Simulation summary

| formula | space group | system | functional | remark | result |
|---|---|---|---|---|---|
| ScSi2TaO8 | I-4m2, No. 119 | - | GW (G0W0@r2SCAN) | - | calculated smallest direct gap 6.037 eV |
| ScAlN2 | C2/m, No. 12 | ε_[100] = +2%, uniaxial | PBEsol on HSE06 bands with spin–orbit coupling | - | electron mobility at 300 K (mean over directions) 258.9 cm²/(V s); electron mobility at 300 K (along the stress) 305.3 cm²/(V s); electron mobility at 300 K (across the stress, on average) 235.8 cm²/(V s); hole mobility at 300 K (mean over directions) 175.0 cm²/(V s); hole mobility at 300 K (along the stress) 129.9 cm²/(V s); hole mobility at 300 K (across the stress, on average) 197.6 cm²/(V s) |
| MgSc2O4 | Fd-3m | - | r²SCAN | - | formation energy -3.57 eV/atom |
| Sr2Mg2HfScPd4 | C222, No. 21 | - | r2SCAN+rVV10 | doubtful: it includes the strain energy of another functional's geometry | formation energy -0.54 eV/atom |
| Ca2RhCuGa | Imm2 | - | HISS | - | calculated band gap 0.00 eV |
| SrN2 | C2/c, No. 15 | - | PBEsol | without LO-TO splitting | highest zone-center phonon frequency 1587 cm-1 |
| CsMg4Bi3 | P4/mmm, No. 123 | - | r2SCAN+SOC | - | formation energy -0.47 eV/atom |
| CaBi2 | P2_1/m, No. 11 | constrained to the CaSb2 lattice | PBEsol | - | lowest optical phonon at the zone centre (negative if imaginary) 41.07 cm⁻¹ |